{"compound": "free-standing (110) slab of monoclinic (P21/c) Hf0.5Zr0.5O2 with 8 cation layers", "system": "alternating Hf and Zr planes, 3 NH3 adsorbed per 38 Å² cell on each surface", "method": "PBEsol on r2SCAN+rVV10 geometries", "remark": "not checked against measurements; some molecules are loosely bound and turn easily; sensitive to the arrangement of H", "magnitude of the difference between its faces' vacuum levels [eV]": 0.04}